Computed values

Compound & Space group & Theory & Random phase approximation (RPA) energy difference, PbFCl prototype minus this structure [meV per atom] & abs(ΔE_RPA) vs. the PbFCl-type phase [meV per atom] \\
\hline
ScCoTe & F4̄3m, cubic & the RPA on a second structure type (on r2SCAN's orbitals) & 233 & 233 \\